DFT results

hydroxylated α-Al2O3(0001) slab carrying 15.3 bridging OH groups per square nanometer of surface, surface O atom (bonded to Al, and to B of the adsorbate; 0.3 Å above the adsorbate-free surface's top heavy atom) beside the adsorbed product of the step O-H* + BCl3 → O-BCl2* + HCl, coverage 0.73 per nm² | r2SCAN+rVV10 (remark: the product may have lower forms) | interatomic distance between bonded O and Al atoms 1.90 Å | length of the O-B bond to the adsorbed species 1.30 Å